| Crystal | Space group | Case | Method | Remark | Electron effective mass m* [m0] | observed |
|---|---|---|---|---|---|---|
| zincblende gallium nitride | - | - | PBEsol+SOC | - | 0.14 | electron mass 0.15 m_e (zincblende) |
| Sr2HfZrO6 | I4/m, #87 | (001)-plane biaxial strain: -1.5% | DFT-LDA | - | 0.67 | - |
| MgCd3S2Se2 | Amm2, #38 | (010)-plane biaxial strain: -1.2% | r2SCAN meta-GGA | - | 0.16 | - |
| InAl7N8 | P3m1 | - | GGA-PBEsol | - | 0.47 | - |
| WMoSSe3 | P3m1, #156 | (0001)-plane biaxial strain: +3%, cell clamped out of plane | PBE+D3(BJ) | doubtful: the gap is so narrow that the bands may be inverted | 0.66 | - |
| NaInF4 | R-3m | - | DFT-LDA | - | 0.52 | - |
| ScB5N6 | R32, #155 | pressure: 1.5 GPa | DFT-LDA | - | 0.64 | - |
| Cs4MgAs2Cl12 | R-3m, #166 | (10-10)-plane biaxial strain: +1% | PBE+D3(BJ) | doubtful | 0.56 | - |